DFT results

| formula | system | theory | remark | solute binding energy at the most stable site relative to a substitutional site in bulk Ru, negative if bound [eV] |
|---|---|---|---|---|
| Y at the [1-210](10-11) STGB in hcp Ru (tilt axis [1-210], boundary plane (10-11)) | 0.66 nm² per solute atom | r²SCAN | this method missed its lab check | -0.77 |